DFT results

With rev-vdW-DF2 on r²SCAN+rVV10 geometries, we obtain for the reaction Zn-O + H2 → Zn-H + H-O of one molecule with one Zn-O bond in amorphous ZnSnO3 (at one 2.06 Å bond picked as typical, with the attacked Zn bonded to 5 O, and the leaving O to 2 Sn and 2 Zn at angles of 104°, 109° and 110° to the bond) (remark: barely checked against measurements; a learned potential made the glass; probably about 0.2 eV too low, to judge by coupled cluster on molecules; the search is unsure in glasses with a metal; reducing the cations instead may be far more favourable; the attacked bond doesn't fully break; a higher saddle may lie on the way) a TS energy (relative to the isolated molecule and bare glass) of 1.64 eV and a transition-state energy above the molecule's lowest state beside the bond of 0.74 eV.